Simulation summary

β-phase Si3N4 (0001) facet with areal densities [Si-H] = 6.0 nm⁻² and [NH] = 6.0 nm⁻², reaction BuSH → SBu* + H* (by S-H scission, opening one of the surface's Si-N bonds; BuSH = butanethiol), 1.50 nm² cell, gas at 10 Pa / transition-state theory on optB88-vdW//r2SCAN+rVV10 (remark: r2SCAN+rVV10 missed its lab check on sticking probabilities; a lower path may exist; with estimated vibrations) / log10 of the rate constant from the adsorbed state in s⁻¹ at 250 °C: -7.2
near-interface Ge DB (three Ge back bonds) with extra F in HfO2/Ge(001), 0.6 Å into the Ge from interface 2, the lower (001) face of Ge against HfO2 / r2SCAN (remark: one site in one model; the site was built around H, so may be tight; a lower structure may be missing; the passivant also bonds to other atoms; not checked against measurements) / passivation energy E_pass vs. molecular F2 (E_F = E_v + E_g/2 of Ge, exothermic if negative): -3.80 eV / energy of the passivation reaction consuming HF and liberating 1/2 H2, for a Fermi level in the middle of the Ge gap (negative values exothermic): -0.99 eV
clean (111) surface of copper, reaction C2H5S* + H2 → EtSH + H* at a full inhibitor layer of ethanethiol (bound by EtSH → C2H5S* + ½ H2; 6.1 per nm²), 1.48 nm² cell, gas at 10 Pa / transition-state theory on r2SCAN+rVV10 (remark: this method missed its lab check on layers' densities and losses; a higher saddle may lie on the way) / Arrhenius activation energy at 250 °C, relative to the adsorbed state: 0.91 eV / log10 A (s⁻¹), reaction from the adsorbed state, 250 °C: 8.9 / log10 of the rate constant from the adsorbed state in s⁻¹ at 250 °C: 0.1 / log k_b (base 10, backward reaction, s⁻¹) at 250 °C: 9.3 / base-10 logarithm of the reactive sticking coefficient, 250 °C: -11.4
GaN (wurtzite), Be content 16.7% and Si content 16.7% of cation sites, stress-free, one quasi-random Ga32Be8Si8N48 cell / r2SCAN+rVV10 / average Bader charge of Ga: 1.67 e / average Bader charge of Be: 1.73 e / average Bader charge of Si: 3.15 e / average Bader charge of N: -1.92 e
an adatom of Na on free-standing monolayer 2H-WS2 / HSE06 / lowest-energy charge state for a mid-gap Fermi level: 1 e / most positive thermodynamically stable charge: 1 e / lowest stable charge state: 0.00 e
SnO2 (tetragonal, P42/mnm) with 6.25% W occupancy of the Sn site (1.7×10²¹ cm⁻³), periodic array of neutral dopants, at the undoped r2SCAN lattice, no spin-orbit coupling / TASK on r2SCAN geometries (remark: not checked against measurements; dopant states pin the Fermi level, so the carrier count is an estimate) / theoretical mean energy of the majority-spin W d level in the gap (above the valence band edge): 2.28 eV / theoretical bottom of the majority-spin W d level in the gap (above the valence band edge): 2.18 eV / theoretical top of the majority-spin W d level in the gap (above the valence band edge): 2.35 eV / filling of the majority-spin W d level in the gap: 100 % / share on W of the majority-spin W d level in the gap: 74 %
the reaction SiClOCH(CH3)2* → SiOCH(CH3)2* + Cl* on Si-terminated C54-TiSi2(111) / rev-vdW-DF2 (remark: not checked against measurements) / ΔE_r (each adsorbed species calculated separately): 0.28 eV
a 3-atom Mo cluster on TiN(111), with a full layer of F in the places of the next N, lowest form found, unreacted with the surface / r2SCAN+rVV10 (remark: this method missed its lab check; rests on an intact structure that is metastable against reacting with the surface; an idealized termination) / energy gain per atom on clustering of isolated adatoms (positive if clustering is favorable): 1.62 eV / single-atom removal energy, referenced to an isolated adatom on the surface: 2.27 eV / energy per atom relative to the bulk metal: 4.17 eV / binding energy per atom relative to free atoms (positive = bound): 1.82 eV
a-HfO2 (6.7 OH/nm²), reaction GaMe3 → GaMe2* + Me* (GaMe3 = trimethylgallium), 1.19 nm² cell, gas at 10 Pa / transition-state theory on ωB97M-V//r2SCAN+rVV10 (remark: r2SCAN+rVV10 missed its lab check on sticking probabilities; one patch of a glass that a learned potential made; the product can fall back, so it assumes a further step that takes 1 s; with estimated vibrations) / log10(r_net / s⁻¹) per site at 150 °C, competing reactions neglected: -4.5 / log10(r_net / s⁻¹) per site at 250 °C, competing reactions neglected: -6.5 / log10(r_net / s⁻¹) per site at 350 °C, competing reactions neglected: -7.8 / log10(r_net / s⁻¹) per site at 450 °C, competing reactions neglected: -8.8
RhAl in Pm-3m, free-standing 1.12 nm thick (111) film, 13 atomic layers, both faces Al-terminated, 300 K, current along [10-1] / RPBE on rescaled r2SCAN geometries (remark: not checked against measurements) / G_ball/W: 8.29 G₀/nm / Sharvin conductance per unit area: 0.567 ×10¹⁵ S/m² / ballistic conductance per area normalized to the bulk value: 1.35 / electrical conductivity normalized to the bulk value for the same constant relaxation time: 0.906
gas-phase reaction RhI3 + SiH4 → RhHI2 + SiH3I / CCSD(T)//PBE0-D3(BJ) (remark: not checked against measurements; a ground state's spin is unsure) / ΔrH(298 K): -12.3 kJ/mol
Ti substituting for one Si atom at a depth of 4.4 Å in Co/Si-terminated CoSi(100) / BEEF-vdW on rescaled rev-vdW-DF2 geometries (remark: the same calculation in rev-vdW-DF2 missed its lab check on pure metals; the clean slab may be magnetic) / E_f(Ti_Si) with respect to solid Ti and Si: 0.19 eV
ZnO in P63mc, Ga on Zn's site at the prismatic stacking fault on (11-20), with a shift of 1/2[1-101], charge +1 / HSE06 on r2SCAN geometries (remark: not checked against measurements) / ΔE_seg (site adjacent to the fault plane, nearest position, negative = segregation favored): 0.053 eV / minimum segregation energy among sites near the fault, negative if attractive: -0.082 eV
RuO/RuSi(110) (CsCl-type, Ru/Si-terminated) / RPBE//rev-vdW-DF2 (remark: the same calculation in rev-vdW-DF2 missed its lab check) / formation energy w.r.t. Ru(s) + H2O(g) + H2(g): 1.79 eV
low-density amorphous InGaZnO4 (4.75 g/cm³), O atom (bonded to 2 In and 1 Ga; to 1 In, 1 Ga and 1 Zn without the defect; 3.41 Å from the defect) at an O vacancy holding one H (charge -1; as H on metal; the missing O was bonded to 1 In, 1 Ga and 1 Zn; nearest metals Zn at 1.6 Å, Ga at 2.0 Å, In at 2.5 Å, Ga at 3.2 Å and Zn at 3.7 Å) / LAK on r2SCAN geometries (remark: such values missed their lab check; a learned potential made the glass; metals trap two of the electrons, and in HSE06 such forms are almost never as stable as charge +1) / NQCC C_Q for ¹⁷O: 4.64 MHz
two-atom system of uncharged Ti and Ba in free space, lowest electronic state found, relative to the separate atoms / scalar-relativistic LDA (remark: not checked against measurements) / interatomic potential at 1.3 Å: 48.68 eV / interatomic potential at 1.4 Å: 31.88 eV / interatomic potential at 1.5 Å: 20.65 eV / interatomic potential at 1.6 Å: 13.04 eV / interatomic potential at 1.8 Å: 4.451 eV / interatomic potential at 2 Å: 0.704 eV
glassy SiO_x at x = 1.75 (Si40O70 structural model), reaction Si-Si + H2O → Si-OH + H-Si of one molecule with one Si-Si bond, at one 2.35 Å bond picked for a low product and as typical, with the attacked Si bonded to 3 O and 1 Si, and the leaving Si to 3 O and 1 Si at angles of 102°, 103° and 132° to the bond, with the molecule beside it, before it reacts / r2SCAN+rVV10 (remark: the glass is a bond-switching model) / attacked-Si Bader charge: 2.48 e / QTAIM charge of the leaving Si atom: 2.43 e / Bader charge of the molecule-derived O: -1.24 e / Bader charge of the transferred hydrogen: 0.62 e
amorphous SiO2 with 4.1 OH per nm², reaction O-H* + Hf(OiPr)4 → O-Hf(OiPr)3* + iPrOH (Hf(OiPr)4 = tetraisopropoxohafnium) at a full inhibitor layer of (dimethylamino)trimethylsilane (bound by SiMe3(NMe2) + H* → SiC3H9* + C2H7N; 2.8 per nm²), less one molecule per cell,, 1.45 nm² cell / optB88-vdW//r2SCAN+rVV10 (remark: not checked against measurements; crowded by its periodic images; from a constrained structure, not a true saddle; one patch of a glass that a learned potential made; the slab has a lower form) / reaction barrier from the adsorbed state: 0.21 eV
LaNiSn in Pnma, r2SCAN structure, axes b < c < a / r2SCAN+SOC + Boltzmann transport with a constant mean free path (remark: the same calculation in r2SCAN missed its lab check) / initial slope dρ_H/dB of the ordinary Hall resistivity for B ∥ a at 295 K (negative if electron-like): 5.03 ×10⁻¹⁰ m³/C / ordinary low-field Hall coefficient R_H for B ∥ b at 295 K (negative for electrons): 3.89 ×10⁻¹⁰ m³/C / low-field ordinary R_H (295 K, H ∥ c): 0.165 ×10⁻¹⁰ m³/C / ordinary ⟨R_H⟩ (295 K, B → 0, orientation average): 3.03 ×10⁻¹⁰ m³/C
4H-SiC, Fe at an interstitial site, 4H polytype, charge 0, spin 1, about C3v symmetry, nucleus: C with 4 Si at 1.81 to 1.96 Å and 1 Fe at 2.05 Å, 2.05 Å from the atom with the most spin, mean of 3 alike / r2SCAN on HSE06 geometries / Voronoi atomic spin population ρ: 0.017 electrons
gas-phase conversion of TiI4 to Ti(SiH3)I3 via silylation by Si2H6 with release of SiH3I / r2SCAN-D4//ωB97X-D3(BJ) (remark: not checked against measurements) / activation enthalpy at 298 K relative to the separated reactants on the singlet surface: 163.2 kJ/mol
gaseous YCl, name: yttrium monochloride / PBE0-D3(BJ)//ωB97X-D3(BJ) (remark: not checked against measurements) / IP_vert: 6.42 eV / adiabatic IE: 6.37 eV / vertical electron affinity (VEA): 0.67 eV / adiabatic electron affinity EA_ad: 0.76 eV / vertical detachment energy of the anion: 0.89 eV
aqueous reaction H3PO4 + Zr(OH)3(OSi(OH)3) → Si(OH)3(OP(O)(OH)2) + Zr(OH)4, undissociated molecules at 1 mol/L in pure water, no explicit solvent / ωB97M-V/C-PCM//B3LYP-D4 (remark: checked against only a few measurements) / reaction free energy at 25 °C: 18.0 kJ/mol
gas-phase dissociation SiH3(iPr-amd) → SiH3 + iPr-amd, iPr-amd: N,N'-diisopropylacetamidinato / PBE0-D3(BJ)//ωB97X-D3(BJ) (remark: not checked against measurements) / BDE(0 K): 3.72 eV